First-principles data

r2SCAN-D4//ωB97X-D3(BJ) gives the gas-phase dissociative electron attachment e⁻ + Cu(OH)(dmap) → Cu(dmap)⁻ + OH (dmap: 1-dimethylamino-2-propoxo) (remark: not checked against measurements) a thermochemical threshold energy at 0 K of 3.00 eV. ωB97M-V//ωB97X-D3(BJ) gives the gas-phase dissociation GeMe2I2⁺ (rearranged) → GeMeI2⁺ + CH3 (remark: not checked against measurements) a dissociation energy at 0 K of 1.70 eV. PBEsol ΔSCF on r2SCAN+rVV10 geometries predicts that an Al atom (in CH5AlN; bonded to N and C, and to 2 O of the surface) of the adsorbed product of the step O-AlMe2* + NH3 → O-AlMe(NH2)* + CH4 (earlier: AlMe3 monomer binds at O-H and loses Me as CH4) on α-cristobalite SiO₂ (101) with silanol number αOH = 4.9 nm⁻² (single silanols) (coverage 0.61 per nm²) (remark: not checked against measurements; the product may have lower forms) has a core-level Al 2p3/2 binding-energy shift (relative to Al bonded to 3 C in gaseous AlMe3) of 0.03 eV. binary-encounter-Bethe (BEB) theory on Hartree-Fock orbitals with an ωB97M-V threshold gives gaseous VO(OiPr)3 (name: triisopropoxooxovanadium) (remark: not checked against measurements; Hartree-Fock's electronic state may differ from DFT's) a peak total electron-impact ionization cross section of 31.1 Å² and an electron energy at the peak of the ionization cross section of 84 eV. PBE0-D3(BJ)//ωB97X-D3(BJ) predicts that the gas-phase electron-impact dissociative ionization e + MgBr(NH₂) → MgBr⁺ + NH₂ + 2e (remark: not checked against measurements) has a thermochemical threshold energy at 0 K of 11.03 eV. HSE06 on r2SCAN geometries gives a metal with a share of the trapped electrons at an O vacancy holding one H (charge -1; with two electrons trapped on metals) in amorphous In-Ga-Zn oxide (In:Ga:Zn = 1:2:1) (remark: such values missed their lab check; a learned potential made the glass; some sites may ionize in a larger cell; some sites aren't minima in HSE06; some sites include a lasting rearrangement of the glass; most sites are probably less stable than at charge +1) a size of the quadrupole coupling C_Q of ⁷¹Ga (mean over 8 sites where that is Ga) of 22.4 MHz, a size of the quadrupole coupling C_Q of ⁷¹Ga (lowest of 8 sites where that is Ga) of 9.2 MHz, a size of the quadrupole coupling C_Q of ⁷¹Ga (highest of 8 sites where that is Ga) of 33.5 MHz and a scatter (1σ) of the size of the quadrupole coupling C_Q of ⁷¹Ga (over 8 sites where that is Ga) of 8.3 MHz. DD-r2SCAN predicts that a Niᵢ center in α-aluminium oxide (R3̄c) (in its lowest form at each charge) (remark: not checked against measurements) has a transition level above valence band (+1/0) of 7.98 eV, a pressure coefficient of the transition level's height above the valence band (+1/0) of 7 meV/GPa and a pressure coefficient of the transition level's depth below the conduction band (+1/0) of 43 meV/GPa. PBE0-D4//rev-vdW-DF2 predicts that solid Ru(C11H19Si)2 (C11H19Si has SMILES CC(C)(C)[Si](C)(C)[c-]1cccc1) (molecular crystal, space group Pbcn, 4 formula units per primitive cell, hypothetical packing copied from the Fe analogue) (remark: the same calculation in rev-vdW-DF2 missed its lab check on differences between like compounds) has a static sublimation energy (no vibrations) of 113.6 kJ/mol, a sublimation enthalpy at 298 K (estimated as the static energy minus 2RT) of 108.6 kJ/mol and a D4 dispersion part of the static sublimation energy of 136.5 kJ/mol. r2SCAN+rVV10//rev-vdW-DF2 gives the reaction CH3CH2CH2CH2* → CH3CH2CH2CH* + H* on Co/Si-terminated CoSi(100) (remark: not checked against measurements; the slab's lower magnetic state isn't used) a reaction energy (each species adsorbed separately) of 0.42 eV. DFT-r2SCAN gives an In atom (bonded to 6 O at 2.11 to 2.28 Å) in amorphous In-Ga-Zn-O (In:Ga:Zn = 1:3:2) (defect-free, quenched sample 5) (remark: such values missed their lab check, which had only other elements; a learned potential made the glass) a quadrupole coupling C_Q of ¹¹⁵In of 116 MHz and a field-gradient asymmetry η of 0.73. DFT-HSE06 predicts that a C_{O} center in monoclinic hafnium dioxide (P2₁/c) (charge +1, spin 1/2, on the O site with 3 Hf at a mean 2.08 Å, about C1 symmetry, nucleus: Hf with 6 O at 2.07 to 2.25 Å and 1 C at 2.20 Å, 2.2 Å from the atom with the most spin) (remark: the isotropic part lacks core polarization) has a principal ¹⁷⁷Hf hyperfine value (smallest in size) of -13.3 MHz, a principal ¹⁷⁷Hf hyperfine value (middle in size) of -17.6 MHz and a principal ¹⁷⁷Hf hyperfine value (largest in size) of -18.9 MHz. r2SCAN + defect scattering theory predicts that a Cl-for-Al substitution in Al8Mo3 (C2/m) (the 4i Al site whose nearest neighbor is Al at 2.68 Å, cell with β = 101°) (remark: not checked against measurements; only the initial slope, as a whole at.% may add far less; may not be converged with the cell's size) has a residual resistivity in the dilute limit (averaged over directions) of 13900 μΩ cm per at.%, a residual resistivity in the dilute limit (along a) of 10300 μΩ cm per at.%, a residual resistivity in the dilute limit (along b) of 18200 μΩ cm per at.% and a residual resistivity in the dilute limit (along c) of 13000 μΩ cm per at.%. DD-PBE0 on HSE06 geometries gives a Ti_{Sn} center in tetragonal rutile tin(IV) oxide (charge +1, spin 1/2, about C2v symmetry) a net spin on all the O atoms of 1.04 electrons, a net spin on all the Sn atoms of -0.02 electrons and a net spin on all the Ti atoms of -0.02 electrons. optB88-vdW//rev-vdW-DF2 gives the reaction MoO2Br2* + BH2* → MoO2Br* + BH2Br* on Mo(110) (remark: the same calculation in rev-vdW-DF2 missed its lab check) an activation barrier from the separately adsorbed reactants of 1.04 eV. CCSD(T)//ωB97X-D3(BJ) predicts that the GeCl₂I⁺ + I + 2e⁻ channel in electron ionization of gaseous GeCl₂I₂ (remark: not checked against measurements) has a thermochemical threshold energy at 0 K of 10.51 eV. r2SCAN-D4//ωB97X-D3(BJ) gives the gas-phase dissociative ionization e⁻ + CH2NHMe → MeN=CH2 + H⁺ + 2 e⁻ (parent molecule: methylaminomethyl radical) (remark: not checked against measurements) a thermochemical threshold energy at 0 K of 15.26 eV. B3LYP-D4/C-PCM with no outer waters gives aqueous [WOF3(H2O)2] (distorted octahedral, doublet) a shortest bond length from W to F of 1.937 Å, a longest bond length from W to F of 1.953 Å, a bond length from W to oxo of 1.706 Å, a shortest bond length from W to water of 2.134 Å and a longest bond length from W to water of 2.335 Å. scalar-relativistic LDA predicts that the isolated neutral Cl–Sc diatomic system (lowest electronic state found, head-on collision, by centre-of-mass energy) (remark: not checked against measurements) has a distance of closest approach (at 1000 eV) of 0.461 Å and a distance of closest approach (at 3000 eV) of 0.3006 Å. ωB97M-V//ωB97X-D3(BJ) predicts that bond cleavage in isolated MnBr(CO)₃⁻ giving MnBr(CO)₂⁻ + CO (remark: not checked against measurements; the double hybrid and the other functionals disagree; a ground state's spin is unsure; spin-contaminated) has a dissociation energy at 0 K of 0.89 eV. r2SCAN+rVV10 predicts that the etch step Cl2(g) → Cl (on 1 O) + Cl (on 1 Zn) (Cl2 breaking its Cl-Cl bond) on clean amorphous InGaZnO₄ surface (1.16 nm² cell) (remark: one patch of a glass that a learned potential made; charges from the smooth valence density) has a total Bader charge of the atoms that came from the gas (with the products adsorbed) of -0.36 e. r2SCAN ΔSCF gives an In atom (neighbours O at 2.08, 2.16, 2.16 and 2.29 Å; H at 1.79 Å; nearest metal In at 2.99 Å; 1.79 Å from the defect) at interstitial H (charge -1; as H on metal; nearest metals In at 1.8 Å, In at 2.1 Å, Zn at 2.6 Å, Ga at 3.1 Å and In at 3.2 Å) in amorphous In-Ga-Zn-O (In:Ga:Zn = 3:1:2) (remark: not checked against measurements; a learned potential made the glass; usually not the lowest form at this charge; without the cell's charged background, about 0.2 eV higher per unit of positive charge) a core-level In 3d binding-energy shift (relative to its element's mean in the defect-free film) of 0.07 eV. DFT-r2SCAN gives an O atom (bonded to 1 In, 1 Ga and 1 Zn; 2.55 Å from the defect) at an O vacancy holding two H (charge +2; as one H on metal and a hydroxyl; the missing O was bonded to 2 Ga and 1 Zn; nearest metals Ga at 1.8 Å, Zn at 1.9 Å, Ga at 2.0 Å, Ga at 3.2 Å and Ga at 3.4 Å) in amorphous In-Ga-Zn-O (In:Ga:Zn = 1:1:4) (remark: not checked against measurements; a learned potential made the glass; without the cell's charged background, about 0.2 eV higher per unit of positive charge; with the core hole its sign may differ) an initial-state O 1s binding-energy shift (relative to its element's mean in the defect-free film) of -0.25 eV and an initial-state O 1s binding-energy shift (relative to the same atom without the defect) of 0.18 eV. r2SCAN+rVV10 predicts that the reaction NH3(g) → NH2* + H* (dissociative adsorption; NH2 goes to the Al atom and H to the N atom) at two bonded surface atoms (bare Al and bare N) on clean GaN (101̄0) (1.32 nm² cell) has a N-Al distance at the transition state (a bond that the reaction forms) of 1.91 Å, a H-N distance at the transition state (a bond that the reaction forms) of 1.41 Å, a N-H distance at the transition state (a bond that the reaction breaks) of 1.28 Å and a lower bound on the transition state's imaginary frequency of 1343 cm-1. DFT-r2SCAN gives V_O with added N near the a-Al₂O₃/a-InGaZnO₄ interface (2.5 Å into the amorphous InGaZnO4 from interface 2) (remark: one site in one model; includes a wider rearrangement of the stack; not checked against measurements) a binding energy (positive if bound) relative to a free N atom (Fermi level at the CBM of amorphous InGaZnO4) of 5.03 eV.